Calculated properties

| compound | symmetry | case | functional | remark | work function [eV] |
|---|---|---|---|---|---|
| tetragonal ZnZr<sub>5</sub> (110) | #123 | 8.9 Å thick film | optB88-vdW | - | 4.23 |
| tetragonal Al<sub>2</sub>Ag<sub>2</sub>Sr (100) | #139 | 4.3 Å thick film | r2SCAN+SOC | - | 3.34 |
| tetragonal TaCrC<sub>2</sub> (110) | #123 | 10.8 Å thick film | v2-sregTM | doubtful | 4.04 |
| tetragonal MnPdLaGe<sub>2</sub> (100) | #119 | 4.2 Å thick film | PBEsol | - | 3.72 |
| Fe<sub>4</sub>NbB<sub>2</sub> | - | slab model of the (100) surface, roughly 8 angstroms thick, using the ordered phase's crystallographic axes, outermost iron atoms replaced by cobalt | r²SCAN | doubtful | 4.65 |
| rhombohedral Nb<sub>3</sub>N<sub>2</sub> (10-11) | #167 | 8.7 Å thick film | r²SCAN | - | 3.24 |
| Al<sub>2</sub>PtCa | - | slab model of the (11-20) surface, around 9 Å in thickness, indices relative to the ordered structure's axes | PBEsol | - | 3.88 |
| trigonal CuNiBa<sub>6</sub> (10-10) | #163 | 13.2 Å thick film | HSE06 | - | 2.32 |